Simulation summary

PBEsol, quasi-harmonic to first order predicts that ScGa (Cmcm) has a PBEsol coefficient of linear thermal expansion (CLTE) at 300 K, averaged over the three axes of 11.1 ×10⁻⁶ K⁻¹, an average linear thermal expansion coefficient from 300 to 1000 K calculated with PBEsol of 11.6 ×10⁻⁶ K⁻¹, a mode-averaged Grüneisen parameter at 300 K calculated with the PBEsol functional of 1.28 and an isochoric thermal pressure coefficient at 300 K calculated with the PBEsol functional of 2.65 MPa/K.